First-principles data

r²SCAN+rVV10 run on H-covered GaN(0001)-2×2 with N adatoms, neutral Sb atom on N's site, 1.05 nm² cell (remark: includes a rearrangement of the surface) finished: Bader charge of the Sb atom (in an adatom's place) = -0.13 e, Bader charge of the Sb atom in the second atomic layer = -0.35 e, Bader charge of Sb in layer 4 = -0.67 e
r²SCAN+rVV10 run on unpassivated clean InAs(110) surface, reaction Sb (adatom) + As (top layer) → Sb (top layer) + As (adatom) (incorporation of an adatom), surface cell area 1.57 nm² finished: net Bader charge of the Sb adatom = -0.04 e, net Bader charge of the top-layer Sb atom = -0.37 e